DFT results

RPBE predicts that diffusion of the interstitial C along the Σ11 (113)[1-10] symmetric tilt grain boundary in fluorite CoSi2 (remark: not checked against measurements; the defect's lowest form includes an antisite, and might come apart; some host atoms leave their sites in the lowest form) has a point-defect segregation energy from bulk CoSi2 (negative if exothermic) of -0.93 eV.